DFT results

Calculations on Mg4Ag5 (space group Immm) with r2SCAN yield an electronic density of states at the Fermi level N(EF) of 0.28 per eV per atom. With r2SCAN, we obtain for calcite-type YbBO3 a magnitude of e²qQ/h at the O site of 3.55 MHz and a highest pure quadrupole resonance frequency of oxygen of 0.962 MHz. With r2SCAN, we obtain for monoclinic Na3Ce2NpS6 (space group C2/m, no. 12) a computed band gap of 0.7 eV. Calculations on orthorhombic TaW2 (space group Fmmm, no. 69) with r2SCAN (remark: metallic, and in good metals electrons carry most of the heat) yield a B/G ratio of 2.50, a P-wave velocity VP of 4.81 km s⁻¹, a shear-wave speed cs of 2.46 km s⁻¹, an average speed of sound of 2.75 km s⁻¹, a θ_Debye of 322 K and a minimum lattice thermal conductivity of 0.84 W m⁻¹ K⁻¹. With r2SCAN, we obtain for orthorhombic ScPd2Sn2 (space group Pmmn, no. 59) a (ρλ)_max (worst transport axis) of 51.3 ×10⁻¹⁶ Ω m². With r2SCAN, we obtain for the 193Ir Mössbauer spectrum of Mg2Ir3Sn (space group Cmmm) an average Mössbauer isomer shift (IS) referenced to iridium metal of -0.85 mm/s. With HSE06, we obtain for monoclinic Rb3PrNd2S6 (space group C2/m, no. 12) (remark: 4f levels left out) a computed band gap of 3.1 eV. Calculations on hexagonal DyCo(CN)6 (space group P63/mmc, no. 194) with r²SCAN shifted to the HSE06 gap (remark: 4f levels left out) yield an optical absorption edge at 1 μm⁻¹ (direct transitions only) of 6.39 eV, a computed E_onset − Eg of 0.29 eV, an optical absorption edge at 10 μm⁻¹ (direct transitions only) of 6.56 eV, a coefficient of direct absorption for 589 nm light of 0.00 per μm and a limiting efficiency of a 0.5-micrometre-thick solar cell based on the direct absorption spectrum of 0.0 %.